crystal; space group; functional; result
Sc2Rh5InGe2; P4/mbm; r2SCAN; "indium 5p occupation number per atom 2.2; occupied In 5p band center relative to the Fermi level -3.26 eV; germanium 4s occupation number per atom 1.3; occupied Ge 4s band center relative to the Fermi level -10.26 eV; germanium 4p occupation number per atom 2.8; occupied Ge 4p band center relative to the Fermi level -4.62 eV"
Tl8Pb; I4/mmm, No. 139; r2SCAN; "lead 6p occupation number per atom 2.1; occupied Pb 6p band center relative to the Fermi level -2.39 eV"
BaMg5Al2; Immm; r2SCAN; "barium 5p occupation number per atom 6.0; occupied Ba 5p band center relative to the Fermi level -13.82 eV; aluminum 3p occupation number per atom 3.7; occupied Al 3p band center relative to the Fermi level -1.77 eV"
K2U2O7 (potassium diuranate); Imma, No. 74; r2SCAN; "potassium 3p occupation number per atom 6.0; occupied K 3p band center relative to the valence band maximum -11.63 eV; uranium 6d occupation number per atom 1.7; occupied U 6d band center relative to the valence band maximum -3.18 eV; uranium 5f occupation number per atom 2.5; occupied U 5f band center relative to the valence band maximum -1.86 eV"
SrAgScSe3; Pnma, No. 62; r2SCAN; "silver 4d occupation number per atom 9.8; occupied Ag 4d band center relative to the valence band maximum -4.25 eV; scandium 3d occupation number per atom 1.6; selenium 4p occupation number per atom 5.0; occupied Se 4p band center relative to the valence band maximum -2.57 eV"
La3VN5; I4/mcm, No. 140; r2SCAN; "lanthanum 5d occupation number per atom 1.4; occupied La 5d band center relative to the Fermi level -2.14 eV; lanthanum 4f occupation number per atom 0.2; occupied La 4f band center relative to the Fermi level -1.28 eV; vanadium 3d occupation number per atom 3.2; occupied V 3d band center relative to the Fermi level -2.64 eV"
TiTaCrRh; F-43m, No. 216; r2SCAN; "rhodium 4d occupation number per atom 8.1; occupied Rh 4d band center relative to the Fermi level -4.10 eV"
Cs2KSn2Br7; I4/mmm, No. 139; r2SCAN+rVV10; "tin 5p occupation number per atom 1.6; bromine 4p occupation number per atom 5.5; occupied Br 4p band center relative to the valence band maximum -3.45 eV"
Rb3CoF6 (rubidium hexafluorocobaltate(III)); C2/m, No. 12; r2SCAN+U; "rubidium 4p occupation number per atom 6.0; occupied Rb 4p band center relative to the valence band maximum -7.83 eV; cobalt 3d occupation number per atom 6.6; occupied Co 3d band center relative to the valence band maximum -4.16 eV; fluorine 2p occupation number per atom 5.8; occupied F 2p band center relative to the valence band maximum -1.79 eV"
VCo2Cu; Fm-3m, No. 225; r2SCAN; "vanadium 3d occupation number per atom 4.0; occupied V 3d band center relative to the Fermi level -2.17 eV; cobalt 3d occupation number per atom 7.8; occupied Co 3d band center relative to the Fermi level -2.44 eV; copper 3d occupation number per atom 9.7; occupied Cu 3d band center relative to the Fermi level -3.23 eV"
Sr2Ga3Ge; Fmmm; r2SCAN; "gallium 4s occupation number per atom 1.1; occupied Ga 4s band center relative to the Fermi level -6.91 eV; gallium 4p occupation number per atom 2.6; occupied Ga 4p band center relative to the Fermi level -2.56 eV; germanium 4s occupation number per atom 1.3; occupied Ge 4s band center relative to the Fermi level -8.90 eV"
ordered CaAs0.5P0.5; P-6m2, No. 187; r2SCAN+rVV10; "arsenic 4s occupation number per atom 1.8; occupied As 4s band center relative to the valence band maximum -10.39 eV; arsenic 4p occupation number per atom 4.5; occupied As 4p band center relative to the valence band maximum -2.23 eV; phosphorus 3p occupation number per atom 4.5; occupied P 3p band center relative to the valence band maximum -2.51 eV"
Cu2MnGeTe2S2; C2; r2SCAN; "copper 3d occupation number per atom 9.8; occupied Cu 3d band center relative to the valence band maximum -2.09 eV; manganese 3d occupation number per atom 5.3; occupied Mn 3d band center relative to the valence band maximum -3.42 eV; germanium 4s occupation number per atom 1.4; occupied Ge 4s band center relative to the valence band maximum -9.94 eV"
TiTaCo; Fddd, No. 70; r2SCAN; "titanium 3d occupation number per atom 2.9; occupied Ti 3d band center relative to the Fermi level -1.65 eV; tantalum 5d occupation number per atom 4.1; occupied Ta 5d band center relative to the Fermi level -2.13 eV; cobalt 3d occupation number per atom 7.9; occupied Co 3d band center relative to the Fermi level -2.14 eV"
CsRbSrF4; I4mm; r2SCAN; "cesium 5p occupation number per atom 5.9; occupied Cs 5p band center relative to the valence band maximum -5.14 eV; rubidium 4p occupation number per atom 6.0; occupied Rb 4p band center relative to the valence band maximum -7.76 eV; fluorine 2p occupation number per atom 5.8; occupied F 2p band center relative to the valence band maximum -0.73 eV"
C8H10N4OS2; P21, No. 4; r2SCAN+rVV10; "nitrogen 2p occupation number per atom 3.2; occupied N 2p band center relative to the valence band maximum -5.50 eV; sulfur 3p occupation number per atom 4.1; occupied S 3p band center relative to the valence band maximum -2.37 eV"
Nb2V5W4; P-1, No. 2; r2SCAN; "niobium 4d occupation number per atom 4.4; occupied Nb 4d band center relative to the Fermi level -1.96 eV; vanadium 3d occupation number per atom 3.9; occupied V 3d band center relative to the Fermi level -1.35 eV; tungsten 5d occupation number per atom 5.0; occupied W 5d band center relative to the Fermi level -2.43 eV"
CeIrSn; P-62m; r2SCAN; "tin 5s occupation number per atom 1.3; occupied Sn 5s band center relative to the Fermi level -7.83 eV; tin 5p occupation number per atom 2.6; occupied Sn 5p band center relative to the Fermi level -3.02 eV"
V6PtGe; Pm-3, No. 200; r2SCAN; "vanadium 3d occupation number per atom 4.0; occupied V 3d band center relative to the Fermi level -1.77 eV; platinum 5d occupation number per atom 8.7; occupied Pt 5d band center relative to the Fermi level -4.91 eV; germanium 4s occupation number per atom 1.4; occupied Ge 4s band center relative to the Fermi level -9.86 eV"
Zr4MoNi; F-43m, No. 216; r2SCAN; "zirconium 4d occupation number per atom 3.0; occupied Zr 4d band center relative to the Fermi level -1.64 eV; molybdenum 4d occupation number per atom 5.4; occupied Mo 4d band center relative to the Fermi level -1.58 eV; nickel 3d occupation number per atom 8.8; occupied Ni 3d band center relative to the Fermi level -2.58 eV"
MgPuS2; P-3m1, No. 164; r2SCAN; "plutonium 6d occupation number per atom 2.2; plutonium 5f occupation number per atom 5.5; occupied Pu 5f band center relative to the Fermi level -1.25 eV; sulfur 3p occupation number per atom 4.8; occupied S 3p band center relative to the Fermi level -4.53 eV"
Ra2MnPaO6; I4/mmm, No. 139; r2SCAN+U; "oxygen 2p occupation number per atom 5.0; occupied O 2p band center relative to the valence band maximum -2.61 eV"
Ba2PuS6; P42/nmc, No. 137; r2SCAN+rVV10; "barium 5p occupation number per atom 6.0; occupied Ba 5p band center relative to the valence band maximum -12.33 eV; plutonium 6d occupation number per atom 2.6; plutonium 5f occupation number per atom 5.1; occupied Pu 5f band center relative to the valence band maximum -1.35 eV; sulfur 3p occupation number per atom 4.6"
Ta4Mo3Cr; P4/mmm, No. 123; r2SCAN; "tantalum 5d occupation number per atom 3.9; occupied Ta 5d band center relative to the Fermi level -2.10 eV; molybdenum 4d occupation number per atom 5.3; occupied Mo 4d band center relative to the Fermi level -2.03 eV; chromium 3d occupation number per atom 5.2; occupied Cr 3d band center relative to the Fermi level -1.49 eV"
Ti6CO2; Pnnm, No. 58; r2SCAN; "titanium 3d occupation number per atom 2.8; occupied Ti 3d band center relative to the Fermi level -1.75 eV; carbon 2p occupation number per atom 3.4; occupied C 2p band center relative to the Fermi level -3.75 eV; oxygen 2p occupation number per atom 4.9; occupied O 2p band center relative to the Fermi level -7.32 eV"
YScMg2Au4; R-3m; r2SCAN; "yttrium 4d occupation number per atom 2.5; occupied Y 4d band center relative to the Fermi level -2.63 eV; scandium 3d occupation number per atom 2.0; occupied Sc 3d band center relative to the Fermi level -2.46 eV; gold 5d occupation number per atom 9.7; occupied Au 5d band center relative to the Fermi level -5.00 eV"
Sc6Mn2Ga; Immm; r2SCAN; "scandium 3d occupation number per atom 1.9; occupied Sc 3d band center relative to the Fermi level -1.25 eV; manganese 3d occupation number per atom 5.8; occupied Mn 3d band center relative to the Fermi level -2.46 eV; gallium 4s occupation number per atom 1.3; occupied Ga 4s band center relative to the Fermi level -6.37 eV"
Sc2AgGa3; Pmm2; r2SCAN; "gallium 4p occupation number per atom 2.4; occupied Ga 4p band center relative to the Fermi level -3.10 eV"
BiScO3 (bismuth scandium oxide); R3c, No. 161; r2SCAN; "oxygen 2p occupation number per atom 5.0; occupied O 2p band center relative to the valence band maximum -2.16 eV"
TlTaWO6; Ima2, No. 46; r2SCAN; "thallium 6s occupation number per atom 1.9; occupied Tl 6s band center relative to the valence band maximum -2.28 eV; thallium 6p occupation number per atom 0.4; occupied Tl 6p band center relative to the valence band maximum -2.21 eV; tantalum 5d occupation number per atom 2.3; occupied Ta 5d band center relative to the valence band maximum -3.40 eV"
CsSc2F7; Cmmm, No. 65; r2SCAN; "cesium 5p occupation number per atom 5.9; occupied Cs 5p band center relative to the valence band maximum -3.66 eV; scandium 3d occupation number per atom 1.0; occupied Sc 3d band center relative to the valence band maximum -2.45 eV; fluorine 2p occupation number per atom 5.6; occupied F 2p band center relative to the valence band maximum -1.70 eV"
BaLaRh2Sb2; P-3m1, No. 164; r2SCAN+rVV10; "rhodium 4d occupation number per atom 8.5; occupied Rh 4d band center relative to the Fermi level -1.98 eV; antimony 5s occupation number per atom 1.6; occupied Sb 5s band center relative to the Fermi level -9.47 eV; antimony 5p occupation number per atom 3.7; occupied Sb 5p band center relative to the Fermi level -2.80 eV"